At the HSE06 level, tetragonal Na$_2$HgTe$_2$ (No. 139) shows a D$_{calc}$ of 4.463 g/cm3, a mean distance to the closest neighbouring atom of 2.873 Å, a unit-cell edge length a of 4.590 Å, a unit-cell edge length c of 17.73 Å and a ⟨d$_{NN}$⟩ (Na site, 5-fold coordination) of 3.277 Å.
At the SevenNet-0 (machine-learned potential) level, ZrCu2Ga (Fm-3m) (-2.25% uniaxial strain along [111]) shows a minimum optical phonon frequency ω$_{min}$ at the Γ point (imaginary modes negative) of 108.1 cm^-1.
At the MS-B86bl level, monoclinic CaPbCdO$_2$ICl (No. 8) shows a mean atomic volume of 25 Å3/atom.
According to PBEsol, HgBe3S3Se (R3m) (remark: doubtful) has a low-frequency dielectric constant of 11.
According to BLYP, VAg2 (Cmcm) (remark: not the ground state; doubtful: it includes the strain energy of another functional's geometry) has an enthalpy of formation of 0.4 eV atom⁻¹.
According to PBEsol, orthorhombic Cu$_2$SiS$_2$Te (No. 44) (at 12 GPa) (remark: without LO-TO splitting) has a highest phonon wavenumber at q = 0 (without LO–TO splitting) of 583 cm^-1.
According to PBEsol, rhombohedral Cd$_2$Mg$_2$S$_3$Te (No. 160) (remark: doubtful: the gap is so narrow that the bands may be inverted) has a conduction-band effective mass of 0.13 m₀.
According to PBEsol, Zn2PtO4 (Cmmm) has an elastic Debye temperature θ$_D$ of 367.4 K.
At the optPBE-vdW level, rhombohedral Sb$_6$O$_8$S (No. 148) shows a mean atomic volume of 18 Å3/atom.
According to SevenNet-l3i5 (machine-learned potential), hexagonal TiCuIn (No. 194) has a mean atomic volume of 17 Å3/atom.
According to PBEsol+D3, PSeCl (P3m1) has a direction-averaged hole mass m$_h$ (harmonic mean) of 0.798 m₀, a Voigt–Reuss–Hill shear modulus of 24.02 GPa, a Young's modulus E in the Hill approximation of 59.68 GPa, an elastic tensor component C$_{11}$ of 111.0 GPa and an elastic tensor component C$_{12}$ of 28.36 GPa.
At the r2SCAN+rVV10 level, monoclinic Pb$_2$O$_3$ (No. 14) (uniaxially strained by +3% along [100]) shows an E(ε) − E(0) of 4.883 meV/atom and an applied uniaxial stress (σ > 0 for tension) of 3.365 GPa.
According to TASK, Sc3GaN4 (I4/mmm) (at 10 GPa) has a theoretical band-gap energy of 1.4 eV.
At the r2SCAN+D3(BJ)-ATM level, A-type La$_2$O$_3$ (uniaxially strained by -3% along [11$\bar{2}$0]) shows a mean electronic dielectric constant ε$_∞$ of 4.437 and a zero-frequency electronic refractive index (directional average) of 2.107. Experiment gives unstrained La2O3 (P-3m1) an electronic permittivity of 4 (from refractive index squared) and a refractive index of 1.89 (at 2000 nm).
At the r2SCAN level, trigonal Pb$_5$CdS$_6$ (No. 164) shows an enthalpy of formation of -0.7 eV atom⁻¹.
According to LDA, tetragonal LuNiSiN (No. 129) has a mean atomic volume of 12 Å3/atom.